DFT results

- FeIr2Rh [I-4m2, #119], at p = 2 GPa: r²SCAN lattice constant a 3.792 Å, lattice constant c 7.550 Å, mass per unit volume 16.62 g/cc, mean NN distance 2.675 Å, minimum distance from Rh to its nearest neighbors 2.675 Å, largest Rh–ligand distance in the first coordination shell 2.681 Å
- ordered Ga0.75Al0.25P0.75As0.25 [Amm2, #38]: r2SCAN+SOC formation energy per atom -0.55 eV atom⁻¹
- B2PbS2Se2 [C2, #5]: LDA formation energy per atom -0.39 eV atom⁻¹
- CuLa2NiSb2 [P-6m2, #187]: HISS+SOC calculated VBM–CBM gap 0.00 eV